First-principles data

Crystal & Space group & Theory & Formation enthalpy [eV per atom] \\
\hline
BaCaGaNaS4 & I-4, #82 & DFT (r2SCAN) & -1.71 \\
AlCuTe2 & I-42d, #122 & r²SCAN+rVV10 & -0.40 \\
Cu4Li2Te8TiW & I-4m2, #119 & DFT (r2SCAN) & -0.43 \\
CuMoO7W & C2, #5 & DFT (r2SCAN) & -1.86 \\